At the r²SCAN+rVV10 level, B1 Cl1 F4 O2 (space group Cc) shows a 46 component of the elastic stiffness tensor in Voigt notation of -0.1 GPa.
At the r2SCAN level, Gd4 Hf3 O12 (space group P1̄) shows a largest sphere-integrated spin magnetisation of 6.85 μB.
At the r2SCAN level, nickel trialuminide (NiAl₃) (space group P4₂/n) shows a density of states at the Fermi level of 0.35 per eV per atom.
According to r2SCAN, Au2 Rh1 Zn8 (space group C2/m) has a wavelength of the reflectance dip of 430 nm and a dip reflectance of 55 %.
At the r2SCAN level, Cu2 Ga2 Hf1 Y1 (space group P6̄m2) shows a 400–700 nm absorption cross section per volume of a sphere in water in the small-particle limit of 19 μm²/μm³ and a 700–1350 nm absorption cross section per volume of a sphere in water in the small-particle limit of 6.5 μm²/μm³.
At the r2SCAN level, C1 Ca2 Fe2 Si2 (space group C2/m) shows a Fe 3d electron count per atom (filled states) of 7.0, a centre of gravity of the occupied Fe 3d states with respect to the Fermi energy of -2.17 eV, a Si 3p electron count per atom (filled states) of 3.3, a centre of gravity of the occupied Si 3p states with respect to the Fermi energy of -2.77 eV, a C 2p electron count per atom (filled states) of 3.4 and a centre of gravity of the occupied C 2p states with respect to the Fermi energy of -3.39 eV.
According to r2SCAN, HfTiSb (space group P4/nmm) has a 400–700 nm absorption cross section per volume of a sphere in water in the small-particle limit of 15 μm²/μm³ and a 700–1350 nm absorption cross section per volume of a sphere in water in the small-particle limit of 5.4 μm²/μm³.
According to r2SCAN, B2 Fe1 Mo1 (space group Amm2) has an interband ε2 at 0.5 eV of 27, an interband ε2 at 0.75 eV of 26, an interband ε2 at 1 eV of 39, an interband ε2 at 1.25 eV of 40, an interband ε2 at 1.5 eV of 34 and an interband ε2 at 2 eV of 23.
According to r2SCAN, Mg3Ag2Ga3 (space group Cmcm) has a mean Bader basin volume V_Bader of Mg of 7.1 Å^3, a mean Bader basin volume V_Bader of Ag of 27.0 Å^3 and a mean Bader basin volume V_Bader of Ga of 25.3 Å^3.
According to r²SCAN+rVV10, Br4 In1 Sb1 (space group C2/c) has an unsigned quadrupole coupling constant (QCC) of Sb of 214 MHz and a maximum antimony nuclear quadrupole resonance (NQR) frequency of 63.0 MHz.
According to r2SCAN, Au1 Ru4 Zr5 (space group P4/mmm) has a wavelength of the reflectance dip of 460 nm and a dip reflectance of 45 %.
At the r2SCAN level, Dy3Si3O10F (space group P21/c) shows a nearest-neighbour bond length d(Si–O) of 1.61 Å, a nearest-neighbour bond length d(Dy–O) of 2.22 Å and a nearest-neighbour bond length d(Dy–F) of 2.23 Å.
According to r2SCAN, beta-pyrochlore RbOs₂O₆ has a shear modulus G of 85.0 GPa, a Young's modulus of 211 GPa, a Poisson coefficient of 0.24, a calculated density of 7.22 g cm⁻³, an incompressibility K of 137 GPa and a universal elastic anisotropy (AU) of 0.08.
According to r2SCAN, Ge2 La4 Sb1 (space group I4̄2d) has a nearest-neighbour bond length d(La–Ge) of 3.06 Å and a nearest-neighbour bond length d(La–Sb) of 3.22 Å.
At the r2SCAN level, CaLaY2In4 (space group R-3m) shows an intraband plasma frequency of 3.50 eV, an rms Fermi velocity ⟨v_F²⟩^(1/2) of 5.19 ×10⁵ m/s, a product of resistivity and mean free path of 23.2 ×10⁻¹⁶ Ω m², a smallest intraband plasma frequency of 3.36 eV, a maximum plasma frequency of 3.76 eV and a ρλ along the most favorable axis of 18.9 ×10⁻¹⁶ Ω m².
At the r2SCAN level, TiNbN2 (space group P4/mmm) shows a bulk modulus of 312 GPa.
At the r²SCAN+U level, As1 Cl1 O2 V1 (space group P2₁/m) shows an average Bader charge of V of 1.51 e, an average Bader charge of As of 1.79 e, an average Bader charge of O of -1.27 e and an average Bader charge of Cl of -0.75 e.
At the HSE06 level, VO(SeO₃)·H₂O (space group P1̄) shows a calculated minimum direct band gap of 3.76 eV.
According to r2SCAN, Co1 Ni1 Sc1 Si2 (space group I4̄m2) has a width of the hyperbolic region of 0.00 eV and a mean imaginary part of the interband dielectric function from 800 to 2500 nm of 27.
At the r²SCAN+rVV10 level, Ag1 Ca1 Se2 Te1 Y1 (space group Cmcm) shows a silver electric field gradient (Vzz) of 4.36 ×10²¹ V/m², a quadrupole asymmetry parameter for silver of 0.01, a calcium electric field gradient (Vzz) of -1.34 ×10²¹ V/m², a quadrupole asymmetry parameter for calcium of 0.34, an unsigned quadrupole coupling constant (QCC) of Ca of 1.32 MHz and a maximum calcium nuclear quadrupole resonance (NQR) frequency of 0.280 MHz.
According to r²SCAN+rVV10, Pd1 Ta2 Te5 (space group Cmcm) has an E_f of -0.42 eV/atom.
According to HSE06, Na1 Pa1 S3 (space group R3̄) has a calculated minimum direct band gap of 3.23 eV, a calculated SOC-corrected band gap of 2.97 eV and a calculated SOC-corrected minimum direct gap of 3.05 eV.
At the r2SCAN level, As2 Hf1 Ti1 (space group P3̄m1) shows a ρλ along the worst axis of 19.7 ×10⁻¹⁶ Ω m².
According to r²SCAN+rVV10, Mn1 Se5 Sn4 (space group I4) has a Mn 3d electron count per atom (filled states) of 5.3, a Mn 3d-band center vs. VBM (occupied states) of -3.53 eV, a Sn 5s electron count per atom (filled states) of 1.9, a Sn 5s-band center vs. VBM (occupied states) of -6.13 eV, a Sn 5p electron count per atom (filled states) of 1.7 and a Se 4p electron count per atom (filled states) of 4.6.
According to r²SCAN+U, Ca4 Mg1 Ni3 O24 Si8 (space group C2) has a shear modulus G of 70.7 GPa, a Young's modulus of 178 GPa, a Poisson coefficient of 0.26, a calculated density of 3.68 g cm⁻³, an incompressibility K of 118 GPa and a universal elastic anisotropy (AU) of 0.37.
According to r²SCAN+U, MgGe4V2O12 (space group P1) has an O 2p electron count per atom (filled states) of 5.1 and an O 2p-band center vs. VBM (occupied states) of -4.30 eV.
According to r2SCAN, B12 K1 Y1 (space group Fm3̄m) has an optical dielectric constant (real part, 633 nm) of 12 and an ε2 at 633 nm of 0.71.
At the r2SCAN level, Ba2 Pt3 Zn6 (space group P6̄2m) shows a DOS at the Fermi level (SOC included) of 0.38 per eV per atom.
According to r²SCAN+rVV10 shifted to the HSE06 gap, Rb2Ce2USe6 (space group C2/m) has a refractive index in the long-wavelength limit of 2.07, a clamped-ion dielectric permittivity ε(∞) of 4.27, a 589 nm refractive index of 2.15, a birefringence Δn at long wavelengths of 0.172, a birefringence at 589 nm of 0.230 and a direct optical absorption onset E_onset at 1 μm⁻¹ of 2.65 eV.
At the r2SCAN level, Ba1 Ca4 Pd5 (space group P4/mmm) shows a mean atomic volume of 22.8 Å3/atom.
At the r²SCAN shifted to the HSE06 gap level, AgHgAsS3 (space group Cc) shows a refractive index for 589 nm light polarised at an angle of 39° to the a-axis of 2.93, a refractive index n for 589 nm light polarised at 15° to the c axis of 3.15 and a b-axis refractive index at 589 nm of 3.26.
According to r²SCAN+rVV10, Cl6 Ge1 Mg1 Tl2 (space group R3̄) has an unsigned quadrupole coupling constant (QCC) of Cl of 17.2 MHz and a maximum chlorine nuclear quadrupole resonance (NQR) frequency of 8.60 MHz.